Computed values

CdMg<sub>2</sub>Se<sub>4</sub>Zn in P4/mmm by HSE03 → calculated band-gap energy 0.0 eV
SiGe in P-6m2 by PBE → compression modulus 74 GPa
O<sub>4</sub>TiW in Cmmm, +4.5% [100] uniaxial strain, lateral dimensions fixed by PBE → near-Fermi-level density of states (DOS, window half-width ≈ 0.2 eV) 0.676 states/eV per atom, total energy per atom referenced to zero strain 35.03 meV/atom, σ<sub>uniaxial</sub> (tensile > 0) 21.74 GPa
CaCu<sub>2</sub>O<sub>8</sub>Sb<sub>2</sub>Sr<sub>2</sub> in I4/mmm by LDA+U (remark: doubtful) → near-Fermi-level density of states (DOS, window half-width ≈ 0.4 eV) 0.158 states/eV per atom